r2SCAN+rVV10 predicts that nickel at the magnesium position (Ni_Mg) in ordered Mg0.5Zn0.5Se [P-4m2] (chemically ordered alloy) has a distance from the Ni atom to its nearest neighbour, Se (charge +1) of 2.37 Å, a displacement of the Ni atom from the lattice site (charge +1) of 0.01 Å, a distance from the Ni atom to its nearest neighbour, Se (charge 0) of 2.41 Å, a displacement of the Ni atom from the lattice site (charge 0) of 0.13 Å, a distance from the Ni atom to its nearest neighbour, Se (charge -1) of 2.40 Å and a displacement of the Ni atom from the lattice site (charge -1) of 0.03 Å.
harmonic transition-state theory on rev-vdW-DF2 predicts that the reaction Cu(iPr-amd)* → Cu* + iPr-amd* on Al-terminated θ-CuAl2(001) precovered with 2.7 CH3CH(CH2)CH3 per nm² (1.83 nm² cell, iPr-amd: N,N'-diisopropylacetamidinate) (remark: this method missed its lab check on clean surfaces' barriers; the surface itself rearranges; counts from the reactant's rearranged layer; the search may have missed a lower arrangement of the layer; may be too fast, as any rise to the separated fragments isn't counted) has a log10 of the reaction probability per collision from the gas (300 °C, if the layer doesn't block it) of 0.0.
ωB97M-V/SMD//B3LYP-D4 gives the wet-etch step in which HF in water breaks the Si-C bond of the SiC or SiCO model cluster SiF3-CH2CH2SiH3 (explicit solvation by 3 further H2O, 1 mol dm⁻³ etchant, by an associative mechanism) (remark: this method missed its lab check) a Gibbs energy of the reactant complex relative to the separated reactants (25 °C) of 30.2 kJ/mol, a Gibbs energy of the first transition state relative to the separated reactants (Si-F forms and 2 H transfers, 25 °C) of 45.2 kJ/mol, a Gibbs energy of the intermediate relative to the separated reactants (adduct, 25 °C) of 25.2 kJ/mol, a Gibbs energy of the second transition state relative to the separated reactants (Si-O forms, Si-C breaks and 2 H transfers, 25 °C) of 136.6 kJ/mol and a Gibbs energy of the product complex relative to the separated reactants (25 °C) of -78.8 kJ/mol.
transition-state theory on r2SCAN+rVV10 gives the reaction O-AlMe(OiPr)* + OH → O-Al(OH)(OiPr)* + Me (ligand's substitution by a radical; following O-H* + AlMe2(OiPr) → O-AlMe(OiPr)* + CH4; the grafted Al is bonded to one O and one OH of the surface) on hydroxylated (101) surface of α-cristobalite SiO2, 4.9 OH nm⁻², all single silanols (periodic surface cell, 1.63 nm²) (remark: not checked against measurements; a barrierless path may exist; an electron probably moves on adsorption; the saddle may be that of another motion; the surface has already gained unpaired spins) a log10 of the rate constant of crossing the barrier in s⁻¹ (from the adsorbed state, 100 °C) of 7.5, a log10 of the rate constant of crossing the barrier in s⁻¹ (from the adsorbed state, 200 °C) of 8.6, a log10 of the rate constant of crossing the barrier in s⁻¹ (from the adsorbed state, 300 °C) of 9.3 and a log10 of the rate constant of crossing the barrier in s⁻¹ (from the adsorbed state, 400 °C) of 9.8.